quartz (silica) (P3221), copper–carbon defect pair (Cu_i–C_Si), charge 0, spin 1/2, about C2 symmetry, nucleus: O with 2 Si at 1.61 Å, 3.14 Å from the atom with the most spin, mean of 2 alike; PBEsol on HSE06 geometries; isotropic ¹⁷O HFCC -1.32 MHz; electron–nuclear dipolar coupling constant T for ¹⁷O (A∥ = A_iso + 2T) -0.54 MHz; ¹⁷O nuclear quadrupole coupling e²Qq/h -5.20 MHz; local spin population from Voronoi analysis 0.004 electrons
m-hafnium oxide, titanium substituting for hafnium (Ti_Hf), charge -2, spin 1, about C1 symmetry, nucleus: O with 3 Hf at 2.09 to 2.21 Å and 1 Ti at 2.26 Å, 2.26 Å from the atom with the most spin; hybrid DFT (HSE06); isotropic ¹⁷O HFCC 1.31 MHz; electron–nuclear dipolar coupling constant T for ¹⁷O (A∥ = A_iso + 2T) -1.23 MHz; ¹⁷O nuclear quadrupole coupling e²Qq/h 0.38 MHz; ηQ 0.33; local spin population from Voronoi analysis 0.039 electrons; p-orbital spin population in the atom's PAW sphere 0.003 electrons